Calculated properties

* tetragonal PbTiO$_{3}$ (P4mm, No. 99), at 12 GPa: DFT-PBEsol lowest optical-branch frequency at the BZ center (negative for an imaginary mode) 33.99 cm⁻¹
* YScAlN$_{3}$ (P3m1, No. 156), under biaxial strain of -3% in the (0001) plane: GW (G0W0@PBE) calculated smallest valence-to-conduction band gap at the same k-point 2.104 eV
* Ag$_{4}$Br$_{3}$Cl (Pm$\bar{3}$m, No. 221): DFT-PBEsol calculated energy gap 0.42 eV
* CdZnS$_{2}$ (P$\bar{4}$m2, No. 115), at 2 GPa: HSE06@PBE calculated smallest valence-to-conduction band gap at the same k-point 2.609 eV